DFT results

1. MnGeSb2 [No. 122]: r2SCAN+rVV10 max. atomic moment 4.20 μ_B, μ_0M_s 0.00 T, energy advantage of parallel spin alignment over the best alternative arrangement -81 meV per magnetic atom